Computed values

[hybrid DFT (HSE06)] PbN3Cl (space group P21/m, monoclinic): atomic volume = 17.5 Å^3/atom
[rev-vdW-DF2] ordered NbReS2.5Te1.5 (space group P3m1, trigonal), (0001) biaxial strain, ε = +1%: electronic density of states near the Fermi level (within about 0.4 eV) = 0.766 states/eV per atom, elastic strain energy = 1.326 meV atom⁻¹, ⟨σ_∥⟩ (tension positive) = 1.170 GPa